crystal & space group & system & method & remark & result \\
\hline
α-quartz germanium(IV) oxide & - & Ga interstitial, in the lowest-energy configuration along its migration path & GGA-PBEsol & a rival form or path lies close; not checked against measurements & ΔV_rel (q = +3, EF = EV) 1.5 Å^3; trace of the relaxation volume tensor for q = +3, EF at the CBM 16.4 Å^3 \\
4H-carborundum & P63mc & complex of a substitutional Cl impurity at the C site and a substitutional Sc impurity at the Si site, energetically preferred configuration in each charge state & DD-r2SCAN & not checked against measurements & ΔV_rel (q = +2, EF = EV) 18.4 Å^3; trace of the relaxation volume tensor for q = +2, EF at the CBM 19.4 Å^3; dE_f/dε_∥ ((001) biaxial strain, tension positive, charge state +2, EF = E_VBM) -729 meV/%; ∂E_form/∂ε for [100] uniaxial loading with free lateral relaxation, tensile strain positive, charge +2, Fermi energy at the VBM -291 meV/% \\